r2SCAN meta-GGA gives TcCo2Pd2 [P63/mmc] a max. atomic moment of 1.97 μB, a spontaneous magnetization of 0.00 T, a magnitude of the spin polarization at the Fermi level of 0.0 % and an energy gain of the FM state over the most stable alternative spin configuration of -63 meV per magnetic atom. r2SCAN meta-GGA gives LuHfC [P3m1] a max. atomic moment of 0.31 μB, a spontaneous magnetization of 0.11 T, a magnitude of the spin polarization at the Fermi level of 9 % and an energy gain of the FM state over the most stable alternative spin configuration of 2 meV per magnetic atom. r2SCAN meta-GGA predicts that distorted infinite-layer CaFeO2 has a max. atomic moment of 3.23 μB, a spontaneous magnetization of 0.00 T and an energy gain of the FM state over the most stable alternative spin configuration of -102 meV per magnetic atom. r²SCAN+U+rVV10 gives CoCrO2(OH)2 [Pmc21] a max. atomic moment of 2.41 μB, a spontaneous magnetization of 0.00 T and an energy gain of the FM state over the most stable alternative spin configuration of -13 meV per magnetic atom.